DFT results

Mg$_2$SiS$_4$ (space group P$\bar{3}$m1), under uniaxial strain of +1% in the [11$\bar{2}$0] direction
functional: SCAN+rVV10
electron effective mass m*: 0.33 m_0

Bi$_4$SnS$_7$ (space group Cm)
functional: GLLB-SC
electron effective mass m*: 0.31 m_0